Computed values

| crystal | space group | case | experimental value | method | remark | conduction-band effective mass [m_e] |
|---|---|---|---|---|---|---|
| SnBeLi2Se4 | No. 82 | - | - | HSE06 | - | 0.33 |
| silver tricyanomethanide | No. 46 | at 2 gigapascals | - | r2SCAN+D3(BJ) | doubtful | 3.11 |
| BeCN2 | No. 122 | biaxially strained by +0.75% in the (001) plane | - | r²SCAN | - | 0.90 |
| W3MoSe7Te | No. 156 | - | - | r2SCAN+D3(BJ) | - | 0.61 |
| TaAuF6 | No. 132 | - | - | HSE06 | - | 0.77 |
| Al2Mg3S6 | No. 146 | - | - | r²SCAN | - | 0.32 |
| ZnSiCl6 | No. 148 | - | - | r2SCAN-L | - | 0.57 |
| HfS2I2 | P-1 | - | - | r2SCAN+D3(BJ) | - | 1.68 |
| ordered AlSe0.5S0.5 | No. 11 | lattice parameters set to Ga2SeS values | - | LDA | doubtful | 0.38 |
| Rb3CoH6 | Fm-3m | +1.2% biaxial strain in the (111) plane | - | GGA-PBEsol | - | 0.69 |
| anatase TiO2 | I41/amd | +0.75% shear strain between [001] and [110] | unstrained TiO2 (anatase, I41/amd): electron mass = 1 m_e (smallest effective mass, slightly oxygen-deficient) | GGA-PBEsol | - | 0.56 |
| potassium tetrachloroaurate(III) | No. 14 | - | - | r²SCAN | - | 0.92 |
| Si2H2Cl4 | No. 14 | - | - | r2SCAN+rVV10 | doubtful | 1.83 |
| LiCa2AgCl6 | R3 | at 0.5 GPa | - | LAK | - | 0.52 |
| 21H-silicon carbide | - | biaxially strained by +2% in the (0001) plane | unstrained SiC (phase not stated): electron mass = 0.6 m_e (mean value) | r2SCAN+D3(BJ) | - | 0.45 |
| ordered GeTe0.5S1.5 | No. 5 | uniaxially strained by +1% along [010], zero transverse strain | - | r²SCAN | - | 0.82 |
| HgCdTl4Si2Se8 | No. 111 | - | - | HSE06 | - | 0.41 |
| AlSiO3 | No. 162 | - | - | GGA-PBEsol | - | 1.06 |
| Al7PAs2Sb4 | R3m | at 2 GPa | - | r2SCAN+D4 | doubtful | 0.20 |
| In3GaTe4 | - | sheet, +0.75% uniaxial strain along a shortest lattice vector | - | r²SCAN | - | 0.20 |
| beta-TaNO | P21/c | at 20 GPa | - | HSE06 | - | 0.71 |
| Zn2PbMgTe4 | No. 38 | - | - | HSE06 | - | 0.20 |
| InKI3 | No. 148 | - | - | LDA | - | 0.36 |
| NiPt2Ti3Si3 | No. 156 | uniaxially strained by -2% along [11-20] | - | LAK | doubtful | 2.24 |